Computed values

With LAK, we obtain for Ta2OsB2 (space group P4/mnc, No. 128) (geometry optimized at the r²SCAN level) an average carrier speed at the Fermi level of 3.91 ×10⁵ m/s.

Calculations on a F–O defect pair (F(C)–O(i)) in 4H-carborundum (space group P6_3mc, No. 186) (4H, q = +1, Cs symmetry) with HSE06 at r2SCAN's lattice yield an average O–Si bond length over 2 bonds to the defect O of 1.635 angstrom and an average F–Si bond length over 2 bonds to the defect F of 1.748 angstrom.

Calculations on B2 rhodium aluminide with PBEsol + Boltzmann transport with electron-phonon scattering (remark: the same calculation in r2SCAN missed its lab check) yield a resistivity due to electron-phonon scattering at 295 K of 4.24 μΩ-cm and a carrier mean free path of the electrons at 295 K, as the ρλ product over the electron-phonon resistivity of 39.9 nm.

Calculations on the surface-bound O atom on a slab of CoSi(100) with Co and Si in the top layer (1.3 O/nm², most stable site) with BEEF-vdW on rescaled rev-vdW-DF2 geometries (remark: the same calculation in rev-vdW-DF2 missed its lab check on pure metals; the clean slab may be magnetic) yield an oxygen chemisorption energy (gas reference: H2O minus H2, exothermic negative) of -0.33 eV.

With HSE06 ΔSCF on r2SCAN+rVV10 geometries, we obtain for a surface Ga atom (bonded to 4 O, and to N of the adsorbate; 1.8 Å below the adsorbate-free surface's top heavy atom) beside the adsorbed product of the step OH* + aniline → NHPh* + H2O on hydroxylated β-Ga2O3(010), with 5.8 terminal OH and 5.8 bridging OH per nm² (coverage 0.73 per nm²) (remark: its lab check passed, but had no case like this; the product may have lower forms) a XPS chemical shift of Ga 2p3/2 from the substrate component of -0.29 eV.

Calculations on gaseous FeOF⁺ (quintet, cation of: fluorooxoiron) with ωB97M-V//ωB97X-D3(BJ) (remark: the triplet is spin-contaminated, so the true gap may differ much; a ground state's spin is unsure) yield a triplet–quintet electronic energy gap, E(triplet) − E(quintet) of 0.16 eV.

Calculations on Mo adatom on free-standing 1T-phase PtSe2 monolayer with a single Pt monovacancy (saddle-point geometry for through-sheet diffusion) with r2SCAN+rVV10 yield an E_def of the sheet of 2.13 eV.

Calculations on Cl substituting for Si at the coincidence interface of B20 CoSi(001) with Ti-terminated TiN(111) (substituting on the most compressed Si site, one solute atom per 1.15 nm², matched at 6:15 surface cells, rotated by 0°, TiN strained by 1.5% and -2.4%) with DFT (r2SCAN) (remark: not checked against measurements; an idealized interface, with no sites tried inside the TiN; may not be fully relaxed; the host has moments that may be an artifact; the interface was relaxed in a higher electronic state) yield a solute segregation energy, referenced to a substitutional site in bulk CoSi (negative values favour segregation) of -0.44 eV.

With DFT (r2SCAN), we obtain for Re on In's site in ZnInGaO4 (space group R3m) a minimum Re–O interatomic distance in charge state +4 of 1.87 angstrom, an off-centre displacement of the Re atom at charge +4 of 0.12 angstrom, a minimum Re–O interatomic distance in charge state +3 of 1.92 angstrom, an off-centre displacement of the Re atom at charge +3 of 0.05 angstrom, a minimum Re–O interatomic distance in charge state +2 of 1.98 angstrom and an off-centre displacement of the Re atom at charge +2 of 0.01 angstrom.

With r2SCAN+rVV10, we obtain for the reaction GeH4(g) → GeH3* + H* (dissociative adsorption) at the two atoms of one dimer (bare Si and bare Si) on clean Si(001)-2×1 with a single Ga atom at the nearest non-bonded equivalent surface site (A = 2.36 nm² per surface cell) a d_Ge-Si (new bond, final state) of 2.37 angstrom and a d_H-Si (new bond, final state) of 1.49 angstrom.

Calculations on layered hexagonal (held flat) ZnO with Mg on 33.3% of the cation sites (stress-free, one quasi-random Zn32Mg16O48 cell) with r2SCAN+rVV10 yield a Zn effective coordination number of 4.6, a mean bond distance of Zn to its bonded neighbours of 2.037 angstrom, a Mg effective coordination number of 4.8, a mean bond distance of Mg to its bonded neighbours of 2.029 angstrom, an O effective coordination number of 4.7 and a mean bond distance of O to its bonded neighbours of 2.034 angstrom.

Calculations on Ni(tmeda)Cl adsorbed on Si-terminated NiSi2(111) (tmeda: tetramethylethylenediamine) with rev-vdW-DF2 yield a net charge of the adsorbed species by Bader analysis of -0.48 e, a ΔΦ (after minus before adsorption) at one adsorbate per 1.54 nm² of -1.38 eV and a highest harmonic vibrational frequency of the adsorbate of 3055 cm⁻¹.

Calculations on Cu2As (space group P4/nmm, No. 129) with RPBE (remark: not checked against measurements) yield a ballistic conductance per unit area across the (001) plane of 0.623 ×10¹⁵ S/m², a ballistic conductance per unit area across the (100) plane of 0.745 ×10¹⁵ S/m², a ballistic conductance per unit area across the (110) plane of 0.743 ×10¹⁵ S/m², a ballistic conductance per unit area across the (101) plane of 0.703 ×10¹⁵ S/m², a ballistic conductance per unit area across the (111) plane of 0.724 ×10¹⁵ S/m² and a ballistic conductance per area, mean over all planes of 0.708 ×10¹⁵ S/m².

Calculations on an ordered monolayer of the carboxylic acid C13H23F3O2 (R-COOH → RCOO* + ½ H2, R = 12,12,12-trifluorododecyl) on (110) face of bare molybdenum (coverage 4.77 molecules nm⁻², 1 per surface cell) with rev-vdW-DF2 (remark: a carboxylate has bent over, and binds through its carbon too) yield a number of gauche dihedrals in the tail chains of 0 per cell, a ⟨N_bonds⟩ (molecule–surface) of 6 per molecule, a mean molecule–substrate oxygen–molybdenum bond distance of 2.17 angstrom and a mean molecule–substrate carbon–molybdenum bond distance of 2.45 angstrom.

With binary-encounter-Bethe (BEB) theory on Hartree-Fock orbitals with an ωB97M-V threshold, we obtain for gaseous GaMe(NEt2) (name: (diethylamido)(methyl)gallium) (remark: not checked against measurements) an electron-impact ionisation rate coefficient for Maxwellian electrons at kT = 2 eV of 8.1e-16 m³/s, an electron-impact ionisation rate coefficient for Maxwellian electrons at kT = 3 eV of 4.8e-15 m³/s, an electron-impact ionisation rate coefficient for Maxwellian electrons at kT = 5 eV of 2.7e-14 m³/s and an electron-impact ionisation rate coefficient for Maxwellian electrons at kT = 10 eV of 1.3e-13 m³/s.

Calculations on an O atom (bonded to 3 In; 3.16 Å from the defect) at an O vacancy holding one H (charge -1; as H on metal; the missing O was bonded to 1 In and 2 Ga; nearest metals Ga at 1.9 Å, Ga at 2.1 Å, In at 2.2 Å, In at 3.5 Å and Ga at 3.7 Å) in amorphous In-Ga oxide (In:Ga = 1:1) with LAK on r2SCAN geometries (remark: such values missed their lab check; a learned potential made the glass; metals trap two of the electrons, and in HSE06 such forms are almost never as stable as charge +1) yield a ¹⁷O quadrupolar coupling constant C_Q of 4.24 MHz.